Calculated properties

hybrid DFT (HSE06) predicts that tetragonal Fr2PBr5 (I4mm, no. 107) has a formation energy from the elements of -1.17 eV/atom.
hybrid DFT (HSE06) gives tetragonal Os6AlSi (P4/mmm, no. 123) a formation energy from the elements of 0.39 eV/atom.
r2SCAN+SOC gives Ge3Sn2SeTe4 (I4mm) a formation energy from the elements of -0.08 eV/atom.
vdW-DF3-opt1 predicts that orthorhombic Al2Ga2P2NSb (Pmm2, no. 25) has a formation energy from the elements of -0.38 eV/atom.